Simulation summary

AsCuOSi in R3m; r²SCAN; m_h* (harmonic average over directions) 0.491 m₀
Y3InO in Pm-3m, on the lattice of Y3AlO; r²SCAN; D(E) averaged from about 0.2 eV below to about 0.2 eV above E_F 0.549 states/eV per atom; direction-averaged Drude plasma frequency 3.931 eV; orientation-averaged ρλ product 15.42 10⁻¹⁶ Ω m²
Al₄AsNP₂ in Pmm2; WC (remark: doubtful); m_h* (harmonic average over directions) 0.365 m₀
C₂CsCu in P4₂/mmc, +0.75% axial strain in the [110] direction; r²SCAN; V/N 28.0 Å^3/atom
GaIn₃P₂Sb₂ in Cm, external pressure of 3 GPa; r²SCAN; distance from indium to the furthest atom in its first coordination sphere 2.769 Å; volumetric change -4.722 %
W2Ni6Mg3Zn in I4mm; MS-B86bl; enthalpy of formation -0.07 eV atom⁻¹
SbSeY₂ in R3̄m, in the Sc₂SbSe lattice; PBEsol (remark: without LO-TO splitting); highest Γ-point phonon frequency 257 cm^-1
YRuSi in P-6m2; r²SCAN; V/N 19.6 Å^3/atom
Bi₂Br₂STe in P3m1; r2SCAN+D3(BJ); enthalpy of formation -0.68 eV atom⁻¹
B₂BaCoIr in I4̄m2; HSEsol; D(E) averaged from about 0.4 eV below to about 0.4 eV above E_F 0.176 states/eV per atom
Bi₂PbS₄ in R3̄m, in the CaBi₂S₄ lattice; rVV10 (remark: without LO-TO splitting); highest Γ-point phonon frequency 255 cm^-1
CdAl2 in Fm-3m; HSE06; D(E) averaged from about 0.2 eV below to about 0.2 eV above E_F 0.288 states/eV per atom; average v_F 12.21 10⁵ m/s; arithmetic mean of the Voigt and Reuss shear moduli 6.77 GPa; VRH-averaged elastic modulus E 19.53 GPa; elastic constant C11 57.63 GPa; elastic constant C12 55.61 GPa
BaCaCu in P4/nmm; PBEsol; enthalpy of formation 0.04 eV atom⁻¹
As₂LuNaO₇ in C2; PBEsol; V/N 14.0 Å^3/atom
GaAlAs2 in P3m1, +1.5% biaxial strain in the (0001) plane; r2SCAN+D3(BJ); V/N 23.1 Å^3/atom
cubic CaO₃Si perovskite, (110) in-plane biaxial strain of +3%; CHGNet 0.3.0+D3(BJ) (machine-learned potential); lowest ω_opt(Γ) (< 0 if imaginary) 133.9 cm^-1
ClFrI₂K₂ in Cm; r²SCAN; avg. distance from Cl to its 6 NNs 3.420 Å
As₃B₄In₂Sb₃ in P3m1; r²SCAN; lowest ω_opt(Γ) (< 0 if imaginary) 31.08 cm^-1
PtSi in P4/nmm; HSE06; D(E) averaged from about 0.2 eV below to about 0.2 eV above E_F 0.100 states/eV per atom
CaO₄Se in Pmn2₁; PET-OMat-S (machine-learned potential); V/N 15.3 Å^3/atom
Y2PdAg in P4/mmm; PBEsol; D(E) averaged from about 0.2 eV below to about 0.2 eV above E_F 0.779 states/eV per atom; arithmetic mean of the Voigt and Reuss shear moduli 31.58 GPa; VRH-averaged elastic modulus E 84.42 GPa; elastic constant C11 128.4 GPa; elastic constant C12 64.54 GPa; elastic constant C13 68.47 GPa
At₂Cl₂Cs₂Pb in I4/mmm, external pressure of 1.5 GPa; HISS; calculated minimum direct band gap 3.091 eV
Al₃InPSb₃ in R3m; r²SCAN; enthalpy of formation -0.31 eV atom⁻¹
Ti4C2SbAs in P-6m2; PET-OMat-S (machine-learned potential); lowest ω_opt(Γ) (< 0 if imaginary) 90.93 cm^-1